compound; system; theory; remark; result
amorphous phase of In-Ga-Zn-O with 3:1:2 cation stoichiometry; "O atom (neighbours In at 2.12 Å (which has 4 O), In at 2.17 Å (5 O), Zn at 2.18 Å (4 O), In at 2.22 Å (5 O); 2.54 Å from the defect) at interstitial H (charge -1; as H on metal; nearest metals Zn at 1.8 Å, In at 1.8 Å, Ga at 2.3 Å, Zn at 2.6 Å and In at 3.5 Å)"; DFT (r2SCAN); "such values missed their lab check; a learned potential made the glass; usually not the lowest form at this charge"; "¹⁷O NMR quadrupolar coupling parameter C_Q -3.03 MHz; electric field gradient asymmetry parameter 0.24"
amorphous phase of In-Ga-Zn-O with 5:1:3 cation stoichiometry; O atom (bonded to 3 In and 1 Zn at 2.12 to 2.23 Å), quenched sample no. 2, free of defects; r2SCAN with semicore states; "such values missed their lab check; a learned potential made the glass"; ¹⁷O NMR quadrupolar coupling parameter C_Q 2.88 MHz
am-InGaZnO4; "O atom (bonded to 2 Ga and 1 Zn; 2.97 Å from the defect) at an O vacancy holding one H (charge +1; as H on metal; the missing O was bonded to 2 In, 1 Ga and 1 Zn; nearest metals In at 2.0 Å, Zn at 2.1 Å, Ga at 2.2 Å, In at 2.8 Å and Zn at 3.2 Å)"; HSE06 on r2SCAN geometries; "such values missed their lab check; a learned potential made the glass"; ¹⁷O NMR quadrupolar coupling parameter C_Q 3.95 MHz
amorphous phase of In-Ga-Zn-O with 5:1:6 cation stoichiometry; "O atom (bonded to 1 In, 1 Ga and 1 Zn; 2.70 Å from the defect) at an O vacancy holding one H (charge -1; as H on metal; the missing O was bonded to 1 In, 1 Ga and 2 Zn; nearest metals Zn at 1.9 Å, Ga at 1.9 Å, In at 2.2 Å, Zn at 2.3 Å and Zn at 3.4 Å)"; HSE06 on r2SCAN geometries; "such values missed their lab check; a learned potential made the glass; it may ionize in a larger cell; metals trap two of the electrons, and in HSE06 such forms are almost never as stable as charge +1"; ¹⁷O NMR quadrupolar coupling parameter C_Q 3.61 MHz
am-In2O3; "O atom (neighbours In at 2.04 Å (which has 5 O), In at 2.07 Å (5 O), In at 2.16 Å (5 O); 2.89 Å from the defect) at an O vacancy (charge 0; the missing O was bonded to 4 In; nearest metals In at 1.6 Å, In at 2.1 Å, In at 2.1 Å and In at 2.7 Å)"; HSE06 on r2SCAN geometries; "such values missed their lab check; a learned potential made the glass; it may ionize in a larger cell"; "¹⁷O NMR quadrupolar coupling parameter C_Q 4.50 MHz; electric field gradient asymmetry parameter 0.16"
amorphous Ga-Zn-O with Ga:Zn = 5:1; "O atom (bonded to 3 Ga; 2.87 Å from the defect) at an O vacancy (charge +2; the missing O was bonded to 3 Ga and 1 Zn; nearest metals Ga at 1.9 Å, Zn at 2.4 Å, Ga at 2.4 Å, Ga at 2.5 Å and Ga at 3.2 Å)"; LAK on r2SCAN geometries; "such values missed their lab check; a learned potential made the glass"; ¹⁷O NMR quadrupolar coupling parameter C_Q 4.28 MHz
amorphous phase of In-Ga-Zn-O with 4:2:3 cation stoichiometry; "O atom (bonded to 2 In and 1 Zn; 3.25 Å from the defect) at interstitial H (charge -1; as a hydroxyl; nearest metals Zn at 2.4 Å, Zn at 2.4 Å, Ga at 2.5 Å, Zn at 2.6 Å and Ga at 2.8 Å)"; HSE06 on r2SCAN geometries; "such values missed their lab check; a learned potential made the glass; it may ionize in a larger cell; metals trap two of the electrons, and in HSE06 such forms are almost never as stable as charge +1"; ¹⁷O NMR quadrupolar coupling parameter C_Q 4.13 MHz
amorphous phase of In-Ga-Zn-O with 1:3:2 cation stoichiometry; "O atom (bonded to 2 Ga and 2 Zn; 2.79 Å from the defect) at an O vacancy holding two H (charge +2; as one H on metal and a hydroxyl; the missing O was bonded to 1 Ga and 3 Zn; nearest metals Ga at 1.7 Å, Zn at 2.1 Å, Zn at 2.2 Å, Zn at 2.7 Å and Ga at 3.0 Å)"; HSE06 on r2SCAN geometries; "such values missed their lab check; a learned potential made the glass; includes a lasting rearrangement of the glass"; ¹⁷O NMR quadrupolar coupling parameter C_Q 2.23 MHz
amorphous phase of In-Ga-Zn-O with 4:1:1 cation stoichiometry; "O atom (bonded to 2 In and 1 Ga; 3.84 Å from the defect) at interstitial H (charge -1; as H on metal; nearest metals In at 1.8 Å, In at 2.0 Å, In at 2.9 Å, In at 3.0 Å and Ga at 3.0 Å)"; HSE06 on r2SCAN geometries; "such values missed their lab check; a learned potential made the glass; usually not the lowest form at this charge"; ¹⁷O NMR quadrupolar coupling parameter C_Q 5.48 MHz
am-Ga2O3; "O atom (bonded to 3 Ga; 3.88 Å from the defect) at interstitial H (charge -1; as a hydroxyl; nearest metals Ga at 2.5 Å, Ga at 2.5 Å, Ga at 2.8 Å, Ga at 3.0 Å and Ga at 3.0 Å)"; DFT (r2SCAN); "such values missed their lab check; a learned potential made the glass; metals trap two of the electrons, and in HSE06 such forms are almost never as stable as charge +1; includes a lasting rearrangement of the glass"; "¹⁷O NMR quadrupolar coupling parameter C_Q 6.95 MHz; electric field gradient asymmetry parameter 0.30"
amorphous phase of In-Ga-Zn-O with 2:1:2 cation stoichiometry; "O atom (bonded to 1 In and 3 Zn; 3.65 Å from the defect) at an O vacancy (charge +2; the missing O was bonded to 2 In and 2 Zn; nearest metals In at 2.4 Å, Zn at 2.7 Å, In at 2.8 Å, Zn at 3.2 Å and In at 3.6 Å)"; DFT (r2SCAN); "such values missed their lab check; a learned potential made the glass; includes a lasting rearrangement of the glass"; "¹⁷O NMR quadrupolar coupling parameter C_Q 2.81 MHz; electric field gradient asymmetry parameter 0.64"
amorphous In-Ga-Zn oxide (In:Ga:Zn = 1:3:6); "O atom (bonded to 1 Ga and 2 Zn; 3.12 Å from the defect) at an O vacancy holding one H (charge -1; as H on metal; the missing O was bonded to 1 Ga and 3 Zn; nearest metals Zn at 1.4 Å, Zn at 1.4 Å, Zn at 1.6 Å, Zn at 3.4 Å and Zn at 3.4 Å)"; DFT (r2SCAN); "such values missed their lab check; a learned potential made the glass; metals trap two of the electrons, and in HSE06 such forms are almost never as stable as charge +1"; "¹⁷O NMR quadrupolar coupling parameter C_Q 4.84 MHz; electric field gradient asymmetry parameter 0.47"
amorphous phase of In-Ga-Zn-O with 1:2:1 cation stoichiometry; "O atom (neighbours Ga at 1.85 Å (which has 4 O), Ga at 1.87 Å (4 O), Zn at 1.99 Å (3 O); 2.55 Å from the defect) at an O vacancy (charge 0; the missing O was bonded to 1 In, 2 Ga and 1 Zn; nearest metals In at 1.4 Å, Ga at 1.8 Å, Zn at 2.5 Å, Ga at 2.5 Å and Ga at 3.5 Å)"; LAK on r2SCAN geometries; "such values missed their lab check; a learned potential made the glass"; "¹⁷O NMR quadrupolar coupling parameter C_Q 5.70 MHz; electric field gradient asymmetry parameter 0.29"
amorphous phase of In-Ga-Zn-O with 2:1:3 cation stoichiometry; "O atom (bonded to 2 In and 2 Zn; 3.38 Å from the defect) at an O vacancy (charge 0; the missing O was bonded to 2 In and 2 Zn; nearest metals Zn at 1.6 Å, In at 1.7 Å, In at 2.4 Å, Zn at 2.4 Å and Zn at 3.7 Å)"; DFT (r2SCAN); "such values missed their lab check; a learned potential made the glass"; "¹⁷O NMR quadrupolar coupling parameter C_Q -1.05 MHz; electric field gradient asymmetry parameter 0.63"
amorphous In-Ga-Zn oxide (In:Ga:Zn = 2:3:1); "O atom (bonded to 1 In and 2 Ga; 2.69 Å from the defect) at interstitial H (charge -1; as a hydroxyl; nearest metals Ga at 2.5 Å, In at 2.5 Å, Ga at 2.6 Å, Ga at 3.0 Å and Ga at 3.0 Å)"; LAK on r2SCAN geometries; "such values missed their lab check; a learned potential made the glass; it may ionize in a larger cell; metals trap two of the electrons, and in HSE06 such forms are almost never as stable as charge +1"; ¹⁷O NMR quadrupolar coupling parameter C_Q 5.04 MHz
amorphous In-Ga-O with In:Ga = 1:1; "O atom (bonded to 2 In and 1 Ga; 3.49 Å from the defect) at interstitial H (charge -1; as a hydroxyl; nearest metals Ga at 2.4 Å, Ga at 2.4 Å, Ga at 2.6 Å, In at 2.9 Å and In at 3.1 Å)"; LAK on r2SCAN geometries; "such values missed their lab check; a learned potential made the glass; it may ionize in a larger cell; metals trap two of the electrons, and in HSE06 such forms are almost never as stable as charge +1; includes a lasting rearrangement of the glass"; ¹⁷O NMR quadrupolar coupling parameter C_Q 5.14 MHz
amorphous phase of In-Ga-Zn-O with 10:1:1 cation stoichiometry; "O atom (bonded to 4 In; to 3 In without the defect; 3.42 Å from the defect) at an O vacancy holding one H (charge -1; as H on metal; the missing O was bonded to 2 In and 1 Ga; nearest metals Ga at 2.0 Å, In at 2.7 Å, In at 3.0 Å, In at 3.1 Å and In at 3.4 Å)"; DFT (r2SCAN); "such values missed their lab check; a learned potential made the glass; it may ionize in a larger cell; metals trap two of the electrons, and in HSE06 such forms are almost never as stable as charge +1; includes a lasting rearrangement of the glass"; "¹⁷O NMR quadrupolar coupling parameter C_Q 2.53 MHz; electric field gradient asymmetry parameter 0.52"
amorphous In-Zn-O with In:Zn = 2:1; "O atom (neighbours Zn at 2.05 Å (which has 4 O), In at 2.05 Å (5 O), Zn at 2.07 Å (4 O), In at 2.28 Å (5 O); 2.5 Å from the defect) at an O vacancy (charge +2; the missing O was bonded to 1 In and 3 Zn; nearest metals Zn at 2.0 Å, Zn at 2.0 Å, Zn at 2.3 Å, In at 2.7 Å and In at 3.3 Å)"; DFT (r2SCAN); "such values missed their lab check; a learned potential made the glass; the sign means little, as η is near 1"; "¹⁷O NMR quadrupolar coupling parameter C_Q 2.34 MHz; electric field gradient asymmetry parameter 0.97"
amorphous In-Ga-O with In:Ga = 1:2; O atom (bonded to 1 In and 2 Ga at 1.83 to 2.15 Å), quenched sample no. 2, free of defects; r2SCAN with semicore states; "such values missed their lab check; a learned potential made the glass"; ¹⁷O NMR quadrupolar coupling parameter C_Q 6.26 MHz
amorphous In-Ga-O with In:Ga = 3:1; "O atom (bonded to 1 In and 2 Ga; 1.83 Å from the defect) at interstitial H (charge -1; as a hydroxyl; nearest metals In at 2.7 Å, In at 2.7 Å, In at 2.7 Å, Ga at 2.8 Å and In at 3.2 Å)"; HSE06 on r2SCAN geometries; "such values missed their lab check; a learned potential made the glass; metals trap two of the electrons, and in HSE06 such forms are almost never as stable as charge +1; includes a lasting rearrangement of the glass"; ¹⁷O NMR quadrupolar coupling parameter C_Q 4.33 MHz
amorphous phase of In-Ga-Zn-O with 1:1:2 cation stoichiometry; "O atom (bonded to 1 In, 1 Ga and 2 Zn; 3.88 Å from the defect) at an O vacancy (charge +2; the missing O was bonded to 2 Ga and 1 Zn; nearest metals Ga at 1.7 Å, Zn at 1.9 Å, Ga at 1.9 Å, Zn at 3.3 Å and In at 3.3 Å)"; HSE06 on r2SCAN geometries; "such values missed their lab check; a learned potential made the glass; the structure isn't a minimum in HSE06; includes a lasting rearrangement of the glass"; ¹⁷O NMR quadrupolar coupling parameter C_Q 3.02 MHz
amorphous In-Ga-Zn oxide (In:Ga:Zn = 2:1:1); "O atom (bonded to 3 In and 1 Zn; 2.41 Å from the defect) at an O vacancy holding one H (charge -1; as H on metal; the missing O was bonded to 3 In and 1 Zn; nearest metals Zn at 1.8 Å, In at 2.2 Å, In at 2.7 Å, In at 2.8 Å and In at 3.4 Å)"; HSE06 on r2SCAN geometries; "such values missed their lab check; a learned potential made the glass; it may ionize in a larger cell; metals trap two of the electrons, and in HSE06 such forms are almost never as stable as charge +1"; ¹⁷O NMR quadrupolar coupling parameter C_Q -3.07 MHz
amorphous In-Ga-Zn oxide (In:Ga:Zn = 3:1:1); "O atom (bonded to 3 In and 1 Zn; 3.04 Å from the defect) at an O vacancy (charge 0; the missing O was bonded to 2 In and 1 Zn; nearest metals In at 1.7 Å, Zn at 1.8 Å, In at 1.9 Å, In at 3.3 Å and Zn at 3.3 Å)"; LAK on r2SCAN geometries; "such values missed their lab check; a learned potential made the glass; it may ionize in a larger cell; includes a lasting rearrangement of the glass"; ¹⁷O NMR quadrupolar coupling parameter C_Q -1.83 MHz
amorphous phase of In-Ga-Zn-O with 1:4:1 cation stoichiometry; "O atom (bonded to 3 Ga and 1 Zn; 3.48 Å from the defect) at an O vacancy holding one H (charge -1; as H on metal; the missing O was bonded to 1 In and 2 Ga; nearest metals Ga at 1.5 Å, In at 1.6 Å, Ga at 2.3 Å, Ga at 3.3 Å and Zn at 3.6 Å)"; HSE06 on r2SCAN geometries; "such values missed their lab check; a learned potential made the glass; metals trap two of the electrons, and in HSE06 such forms are almost never as stable as charge +1"; ¹⁷O NMR quadrupolar coupling parameter C_Q 3.87 MHz